Calculations on a loss peak (mostly the Si-H stretch of SiH bonded to three Si) in the infrared difference spectrum (after less before, reacting groups only, field normal to the surface, 20 cm-1 line width) of the step SiH3CH3(g) → SiH2CH3* + H* (at two bonded surface atoms (bare Si and bare Si)) on (110)-oriented silicon with hydrogen surface termination outside the reaction site (A_cell = 1.3 nm²) with r2SCAN+rVV10 (remark: the product may have lower forms) yield a harmonic frequency of 2162 cm⁻¹. With rev-vdW-DF2, we obtain for the band of the torsion of OH bonded to Si (one mode per cell) at the reacting site before the step O-HfCl3* + N2H4 → O-HfCl2(NHNH2)* + HCl (earlier: HfCl4 binds at O-H and loses Cl as HCl) on Q³ α-cristobalite SiO₂(101) surface (4.9 SiOH nm⁻²) (A_cell = 1.6 nm²) (remark: such values missed their lab check in r2SCAN+rVV10) a harmonic frequency of 501 cm⁻¹.